DFT results

Compound; Space group; Case; Functional; Remark; Result
the reaction cyclo[CH(O)CHCHCH2CHCH]* → cyclo[CH(O)CHCHCHCHCH]* + H* on Ir(100); -; -; RPBE//rev-vdW-DF2; not checked against measurements; energy change of the surface reaction, each species adsorbed on its own -0.18 eV
an extra Ag atom in hydrogenated amorphous silicon nitride (SiN:H) with 20% H; -; charge 0, mean over cells; PBEsol on r2SCAN geometries; "not checked against measurements; the glass is a bond-switching model; charge or spin leaves the guest in some cells; the glass settles at the lowest site, which raises the barrier"; barrier for 10 Å migration out of its deepest site 1.70 eV
F-terminated m-ZrO2(-111) (18.0 F nm⁻²); -; "reaction Zr* + 4 F* + 3 iPrOH(g) → Zr vacancy + ZrF(OiPr)3(g) + 3 HF(g) at a top Zr atom (originally bonded to 6 F; already out on the surface, 6.4 Å from its lattice site), with surface reconstruction, 1.33 nm² surface cell"; RPBE//r2SCAN+rVV10; "r2SCAN+rVV10 missed its lab check on which materials etch; the surface has many rebuilt forms, and lower ones may exist; the surface is metastable, as it has a lower form"; overall reaction energy per removed atom 2.47 eV
second transition state in the aqueous cleavage of the Si-Si bond of SiH2-SiH2 in the ring SiH2(SiH2)5 (a cluster model of amorphous silicon) by HF; -; "3 further explicit waters, etchant at 1 mol/L, associative path; at this point: Si-Si breaks and H transfer"; ωB97M-V/SMD//B3LYP-D4; -; "Wiberg bond index (WBI) for the Si-Si bond to the departing group 0.09; IAO partial charge of the central Si 0.89 e; IAO atomic charge on the departing Si atom -0.19 e"
isolated slab with 6 metal-atom layers built from bulk antipolar Pbca ZrO2 in the (100) orientation; -; O exchanged for NH on both surfaces at 2 per 27 Å² each, indexed to lattice parameters 10.1, 5.3 and 5.1 Å; PBEsol on r2SCAN+rVV10 geometries; "not checked against measurements; the bare film is only metastable"; substitution energy relative to the clean slab, per O replaced by NH, with NH3 as reactant and H2O as by-product (negative if exothermic) 0.800 eV
SiH3CH3(ads) → SiH2CH3(ads) + H(ads) on Mo3Si(110) (Si termination, F precoverage 17.7 nm⁻²); -; lateral cell area: 1.35 nm²; harmonic transition-state theory on RPBE//rev-vdW-DF2; "the surface itself rearranges; the layer rearranges into a higher form than its reference, and a lower one may exist"; log10 of the reactive sticking coefficient at 300 °C, neglecting site blocking by the layer -32.4
Cl-doped MgZnO2 (Pmc2₁), 3.12% Cl_O, 1.3×10²¹ cm⁻³; -; ordered alloy, periodic array of neutral dopants, site beside 2 Mg and 2 Zn, at the undoped r2SCAN lattice, site symmetry m, no spin-orbit coupling; HSE06 on r2SCAN geometries; "not checked against measurements; another form is close in energy, and other methods may prefer it"; number of conduction electrons per impurity atom 1
InAs(110) (clean surface); -; "C atom (in CH3O; bonded to 3 H and O) of the adsorbed product of the step MeOH → OMe* + H* (MeOH dissociates at a bond to H), adsorbate coverage of 0.64 per nm²"; r2SCAN ΔSCF on r2SCAN+rVV10 geometries; "its lab check passed, but had no case like this; the product may have lower forms"; binding energy Eb of the carbon 1s level with respect to the vacuum level of the surface without adsorbates (calibrated to one measured line) 290.00 eV
TiN(100) (clean surface); -; C atom (bonded to 2 H and 2 C) of intact adsorbed Si(nPr)(OMe)3, adsorbate coverage of 0.56 per nm²; r2SCAN ΔSCF on r2SCAN+rVV10 geometries; "its lab check passed, but had no case like this; the hole is probably overscreened in this small cell"; C 1s binding energy (referenced to the Fermi level, calibrated to one measured line) 286.15 eV
amorphous In-Ga oxide (In:Ga = 2:1); -; "Ga atom (bonded to 4 O; 3.47 Å from the defect) at interstitial H (charge +1; as a hydroxyl; nearest metals In at 2.5 Å, In at 2.6 Å, Ga at 2.6 Å, In at 3.0 Å and In at 3.3 Å)"; LAK on r2SCAN geometries; "such values missed their lab check; a learned potential made the glass"; ⁷¹Ga C_Q 29.3 MHz
bare NiSi(010), in the setting Pnma, whose b is the shortest axis; -; "C atom (bonded to 3 H and N; one of 8 alike) of intact adsorbed Zr(NMe2)4, coverage 0.44 per nm²"; RPBE ΔSCF on r2SCAN+rVV10 geometries; "not checked against measurements; the thin slab distorts; the surface is metastable, as it has a lower form; partly dissociated, with a bond stretched by over 18%; a charge-transfer final state, so the main line may lie higher"; core-level C 1s binding-energy shift (relative to C bonded to 3 H and N in gaseous Zr(NMe2)4, a mean over 8 such atoms, after adding the adsorbate-free surface's work function) -0.34 eV
W occupying a Ni site at the coincidence-site-lattice Σ5 (310)[001] symmetric tilt boundary in fluorite NiSi2; -; one impurity atom per 0.92 nm²; RPBE; "not checked against measurements; the solute relaxes over 1 Å off that site"; segregation energy at the most stable site, relative to a substitutional site in bulk NiSi2 (negative = favorable segregation) -0.82 eV
boron nitride; F-43m, No. 216; point defect H(i), spin state with total moment 1 μB for defect charge 0 and 0 μB for defect charge -1, metastable form of the defect at charge -1; DD-r2SCAN; such values missed their lab check; "E_opt (vertical), electron photoionization to the conduction band from charge -1 2.19 eV; vertical PL energy, valence band hole captured by the defect at q = -1 4.49 eV"
interstitial O near the SiO2/GaN(1-100) interface; -; in amorphous SiO2, 0.7 Å from interface 1, coordinated by 2 Ga and 1 Si in charge state +2 and by 1 Ga and 1 Si in charge state -2; r²SCAN; "one site in one model; the same calculation in HSE06 missed its lab check"; defect effective U parameter centered on charge state -1 0.30 eV
SiH3 on Rh(211) in the presence of preadsorbed acac (1.7 ligands/nm²); -; 1.78 nm² cell, acac: acetylacetonate; r2SCAN+rVV10//rev-vdW-DF2; "the same calculation in rev-vdW-DF2 missed its lab check on clean surfaces; an adsorbed state may be short-lived; the slab's lower magnetic state isn't used"; formation energy (reference species: SiH4(g), H2(g)) -2.86 eV
Cu(100) (clean surface); -; ordered monolayer of the carboxylic acid C12H22O2 (R-COOH → RCOO* + ½ H2, R = undec-10-enyl), grafting density 4.51 molecules/nm², 2 per simulation cell; rev-vdW-DF2; "this kind of calculation missed its lab check; such tilts were far too large"; mean tilt angle θ of the tails relative to the surface normal 35 deg
CuZn; Pm-3m, No. 221; (111) facet, asymmetric 16.9 Å slab cleaved across an interlayer gap of 0.84 Å to expose zinc and copper faces, positions optimized in the 1×1 cell, copper face, Cu atom nearest the vacuum; r²SCAN; may depend on the slab's thickness; "out-of-plane displacement Δz from the bulk site (positive outward) -0.28 Å; in-plane displacement from the bulk position 0.00 Å; Bader charge -0.09 e; closest Cu-Zn contact 2.36 Å"
rutile tin dioxide; -; In(Sn)–N(O) complex, charge +3, spin 1/2, about C1 symmetry, nucleus: Sn with 6 O at 2.01 to 2.16 Å, 3.18 Å from the atom with the most spin; r2SCAN on HSE06 geometries; the isotropic part lacks core polarization; "¹¹⁹Sn isotropic hyperfine parameter 38.5 MHz; A_dip(¹¹⁹Sn) (A∥ = A_iso + 2A_dip) -1.54 MHz"
Al(111) (clean surface); -; ordered monolayer of the phosphonic acid C4H11O3P (R-PO(OH)2 → RPO3* + H2, R = butyl), grafting density 3.63 molecules/nm², 1 per simulation cell; rev-vdW-DF2; "this kind of calculation missed its lab check; such tilts were far too large"; polar angle of the tail axis measured from the substrate normal 45 deg
adsorbate-free Ti (0001) facet; -; "surface Ti atom (bonded to H and 9 Ti; 0.1 Å below the adsorbate-free surface's top heavy atom; one of 2 alike) beside reacted SiMe3Cl (split into C3H7Si (on Ti), 2 × H (on Ti) and Cl (on Ti)), adsorbate coverage of 0.84 per nm²"; r2SCAN+rVV10; other products may be lower; "Ti-H bond distance 1.87 Å; shortest Ti-Ti bond distance 2.68 Å; Ti-Ti bond length (max) 3.06 Å"
amorphous indium gallium oxide with an atomic In:Ga ratio of 1:1; -; "In atom (bonded to 5 O; 3.39 Å from the defect) at an O vacancy holding one H (charge +1; as H on metal; the missing O was bonded to 2 In and 2 Ga; nearest metals Ga at 1.6 Å, In at 2.2 Å, In at 2.3 Å, Ga at 2.6 Å and Ga at 3.6 Å)"; HSE06 on r2SCAN geometries; "such values missed their lab check, which had only other elements; a learned potential made the glass"; ¹¹⁵In C_Q 363 MHz
antiparallel CaI2 homobilayer with an interlayer registry midway between AbC AcB and AbC BaC; -; site letters run upward through the stack, cations lowercase and anions uppercase; rev-vdW-DF2; "not checked against measurements; sensitive to the choice of valence shells"; "E_tot − E_tot(AbC AcB stacking) 16.66 meV per unit cell; perpendicular distance between facing atomic planes of neighbouring layers 3.576 Å"
monoclinic hafnium oxide; P21/c, No. 14; Al(Hf)–Li(i) complex, charge 0, atom: Li with 5 O at 1.89 to 2.07 Å, 1 Al at 2.37 Å and 1 Hf at 2.72 Å, part of the defect; r2SCAN ΔSCF; such values missed their lab check, which had only other elements; "Li 1s XPS chemical shift vs. Li on the Hf site (q = -3) 0.52 eV; initial-state component of the Li 1s XPS chemical shift, referenced to lithium substituting for hafnium in the -3 charge state 1.13 eV; final-state contribution to the Li 1s core-level shift relative to Li on the Hf site in charge state -3 -0.61 eV"
diamond-cubic Ge; Fd-3m; N on Ge's site next to a vacancy of Ge, at the measured lattice, charge -2, spin 1/2, about Cs symmetry; DD-PBE0 on HSE06 geometries; "probably depends on the cell's size; sensitive to the k-mesh"; "integrated spin density summed over all Ge sites 0.99 electrons; integrated spin density summed over all N sites 0.01 electrons"